Simulation summary

Calculations on the reaction [C4H9S]* + MoCl5 → Cl* + [C4H9S]MoCl4 at a full inhibitor layer of butanethiol (bound by BuSH + F* → C4H9S* + HF; 4.2 per nm²), less one molecule per cell, on amorphous HfO2 bearing 6.7 fluorine atoms per square nanometer (supercell area of 1.19 nm²) with optB88-vdW//r2SCAN+rVV10 (remark: not checked against measurements; from a constrained structure, not a true saddle; one patch of a glass that a learned potential made; the slab has a lower form; the top may be a constrained point on the way into the layer) yield an apparent activation energy relative to the separated reactants of -0.64 eV.
With RPBE//r2SCAN+rVV10, we obtain for tricarbonyl(trimethylenemethane)ruthenium adsorbed on TiN(111) surface with 1 ML of NH at the lattice positions of the next N layer (supercell area of 0.93 nm²) (remark: not checked against measurements) a molecular adsorption energy, E(surface + molecule) − E(surface) − E(molecule) of 0.29 eV.